## Y2SiO5 (P21/c)
DFT (r2SCAN) results
Δa/a (%) per 1% ΔV/V: 0.39
Δb/b (%) per 1% ΔV/V: 0.25
percentage change in lattice constant c for a volume change of 1%: 0.33